Simulation summary

Q: What does r²SCAN+rVV10 give for a CoSi2(111)/rhombohedral Ga2O3(0001) stack (remark: this method failed a lab check: work of separation)?
A: The work of separation is 1.32 J/m².

Q: What does r²SCAN with HSE06 band edges give for Hf5Ga3 on InAlAs2(001) (remark: this method failed its lab check)?
A: The electron barrier is 0.52 eV and the hole barrier is 0.84 eV.

Task: estimate the r²SCAN+rVV10 with HSE06 band edges result for a MgRh2O4(111)/GdVO4(110) junction (remark: 4f levels left out).
Answer: valence offset (film less substrate) 2.19 eV and conduction offset (film less substrate) 0.85 eV

Task: estimate the r²SCAN+rVV10 with HSE06 band edges result for Fd-3m YPt2(111) on Fddd Ag2SeO4(001) (remark: this method failed a lab check: a barrier's change between two metals on one substrate).
Answer: electron barrier -0.10 eV and hole barrier 2.13 eV